We ran hybrid DFT (HSE06) on Cs2KCeF6 (space group Fm-3m) and found that its calculated bandgap energy is 3.66 eV.

When cesium silver bismuth iodide double perovskite is calculated with hybrid DFT (HSE06), the calculated minimum direct band gap is 2.38 eV.

We ran HSEsol on BiNaRb$_2$Cl$_6$ (space group Fm$\bar{3}$m) and found that its formation energy is -1.67 eV per atom.

We ran DFT (PBE) on RbGeBO$_4$ (space group P31c) and found that its density is 4.10 g/cc and its E$_{coh}$ per atom is 5.25 eV per atom.

When CrScF$_5$ (space group P$\bar{1}$) is calculated with r2SCANh, the average volume per atom is 14.7 Å³/atom.

When SnY$_3$ (space group I$\bar{4}$) is calculated with DFT (r2SCAN), the largest local moment is 0.44 μB, the μ$_{0M}$ is 0.27 T, the magnitude of the spin polarisation P at the Fermi energy is 50 % and the energy gain of the FM state over the most stable alternative spin configuration is 25 meV per magnetic atom.

We ran DFT (r2SCAN) on RhSrBaH$_5$ (space group P4/nmm) and found that its net magnetization is 0.00 μB per atom.

We ran DFT (r2SCAN) on TiCsO$_2$ (space group Fd$\bar{3}$m) and found that its largest local moment is 0.61 μB, its μ$_{0M}$ is 0.14 T, its magnitude of the spin polarisation P at the Fermi energy is 91 % and its energy gain of the FM state over the most stable alternative spin configuration is 45 meV per magnetic atom.

When CuV4S8 (space group F-43m) is calculated with DFT (PBEsol), the net magnetization is 0.00 μB per atom.

We ran DFT (r2SCAN) on BaLu2PdO5 (space group P4/mbm) and found that its density is 9.32 g/cc, its energy above the lowest-energy combination of other phases is 31 meV/atom and its E$_{coh}$ per atom is 6.14 eV per atom.

We ran r2SCAN+rVV10 on MgNa$_2$F$_4$ (space group I4/mmm) and found that its net magnetization is 0.00 μB per atom.

We ran DFT (r2SCAN) on Ti$_6$CaO$_{13}$ (space group P$\bar{1}$) and found that its calculated minimum direct band gap is 3.57 eV.

When PdRhAs (space group P$\bar{6}$2m) is calculated with DFT (r2SCAN), the density is 10.59 g/cc, the energy above the lowest-energy combination of other phases is 9 meV/atom, the E$_{coh}$ per atom is 4.62 eV per atom and the D(E$_F$) is 0.24 per eV per atom.

When HfCo3BeB (space group P6/mmm) is calculated with DFT (r2SCAN), the density is 9.86 g/cc, the energy above the lowest-energy combination of other phases is 18 meV/atom, the E$_{coh}$ per atom is 5.47 eV per atom and the D(E$_F$) is 0.40 per eV per atom.

When Pb$_2$Na$_2$S$_3$ (space group C2/c) is calculated with r2SCAN+rVV10, the density is 4.96 g/cc, the energy above the lowest-energy combination of other phases is 23 meV/atom and the E$_{coh}$ per atom is 3.43 eV per atom.

When NaBeAsO4 (space group I-4) is calculated with DFT (r2SCAN), the ε$_∞$ (r2SCAN) is 2.62.

We ran DFT (r2SCAN) on CmHfTa$_3$C$_5$ (space group P2$_1$/m) and found that its G-modulus is 190.2 GPa and its E-modulus is 459 GPa.

We ran r2SCAN+rVV10 on Cs2KBi (space group P63/mmc) and found that its average volume per atom is 51.6 Å³/atom.

When Ag$_2$LiKS$_2$ (space group P2$_1$/m) is calculated with r2SCAN+rVV10, the net magnetization is 0.00 μB per atom.

When MnTa4N5 (space group Cmcm) is calculated with DFT (r2SCAN), the average volume per atom is 10.5 Å³/atom.

Experimentally, HgS (phase not stated) has a formation enthalpy of -58.2 kJ/mol (298 K). When mercury sulfide (space group Pnma) is calculated with r2SCAN+rVV10, the formation energy is -0.22 eV per atom.

When PdBrCl (space group P2$_1$/m) is calculated with G0W0 with spin-orbit coupling, the calculated bandgap energy is 2.13 eV.

When MoCuRb$_2$F$_6$ (space group Fm$\bar{3}$m) is calculated with DFT (PBE), the formation energy is -2.21 eV per atom.

When Mn$_3$Li$_2$F$_{12}$ (space group P$\bar{1}$) is calculated with r2SCAN+U, the density is 3.34 g/cc and the energy above the lowest-energy combination of other phases is 47 meV/atom.